Calculations on W$_{2}$CrMn in Fm$\bar{3}$m with SevenNet-l3i5 (machine-learned potential) yield a longitudinal sound velocity v$_{l}$ (polycrystalline) of 4.927 km s⁻¹, an aggregate shear-wave velocity V$_{S}$ of 2.227 km s⁻¹ and a Debye temperature (elastic) of 315.6 K.
Calculations on Co2O3 in Ia-3 with SevenNet-0 (machine-learned potential) yield a longitudinal sound velocity v$_{l}$ (polycrystalline) of 3.870 km s⁻¹, an aggregate shear-wave velocity V$_{S}$ of 1.961 km s⁻¹ and a Debye temperature (elastic) of 310.6 K.